Calculated properties

compound, symmetry, functional, calculated DD-RSH-CAM Eg(min. direct) − Eg(fundamental) [eV]
TlBiSCl2, Pnma, DD-RSH-CAM with spin-orbit coupling, 0.19
NaI3Br3, P1, DD-RSH-CAM with spin-orbit coupling, 0.02
AgGaSiTe4, I-4, DD-RSH-CAM with spin-orbit coupling, 0.35
Na5Br4Cl, R-3m, DD-RSH-CAM with spin-orbit coupling, 0.00
BaAlSiH, P3m1, DD-RSH-CAM with spin-orbit coupling, 0.44
LiCaP, Pnma, DD-RSH-CAM, 0.00
Ca3BiBr3, Pm-3m, DD-RSH-CAM with spin-orbit coupling, 0.00
PbI2, Pnnm, DD-RSH-CAM with spin-orbit coupling, 0.12
CsTlSeS2, Cc, DD-RSH-CAM with spin-orbit coupling, 0.01
InAlN2, Pna2_1, DD-RSH-CAM with spin-orbit coupling, 0.00
KMgHF2, P4/mmm, DD-RSH-CAM, 0.22
Ga2BAs3O12, C2, DD-RSH-CAM with spin-orbit coupling, 0.06
In(H2PO2)3, R-3, DD-RSH-CAM with spin-orbit coupling, 0.23
Bi2Be2O5, C2/c, DD-RSH-CAM with spin-orbit coupling, 0.34
Na3AsS4, I-43m, DD-RSH-CAM with spin-orbit coupling, 0.00
La4(BH4)2(BO3)3(OH), C2, DD-RSH-CAM with spin-orbit coupling, 0.27